Task: estimate the r²SCAN result for ZnSnN2 (zinc tin nitride) (space group Pm, no. 6).
Answer: energy per atom referenced to the Pna21 atomic arrangement 100.8 meV per atom